DFT results

According to MS2, Co$_{2}$NiSe$_{4}$ (Fd-3m) (at the lattice parameters of NiCo$_{2}$S$_{4}$) has an average DOS within approximately ±0.4 eV of the Fermi level of 0.334 states/eV per atom.

At the DFT (LDA) level, ordered AlP$_{0.5}$As$_{0.5}$ (Pmn2$_{1}$) (remark: without LO-TO splitting) shows a top zone-centre optical mode of 431 cm⁻¹.

At the DFT-PBE level, SnGe$_{2}$N$_{4}$ (Pm) (uniaxial [100] strain of -2.25%) shows an E(ε) − E(0) of 2.966 meV per atom and a uniaxial stress (tension positive) of -2.834 GPa.

According to MACE-MPA-0 (machine-learned potential), AlYO$_{3}$ (R32) (remark: without LO-TO splitting) has a top zone-centre optical mode of 676 cm⁻¹.

According to PET-OMat-S (machine-learned potential), AlInSc$_{4}$N$_{6}$ (C2/m) (uniaxial [001] strain of -1%) has an E(ε) − E(0) of 1.222 meV per atom and a uniaxial stress (tension positive) of -3.469 GPa.

According to DFT-PBE, LiBiTi2O6 (P4/mmm) (remark: doubtful) has a m$_{e}$* of 0.71 m0.

According to PET-OMat-S (machine-learned potential), Cu$_{4}$NaS$_{3}$ (P4/mmm) has a ΔH$_{f}$ of -0.36 eV/atom.

According to rev-vdW-DF2, BaCdOTe (Cmcm) has a m$_{h}$* (harmonic average over directions) of 0.329 m0.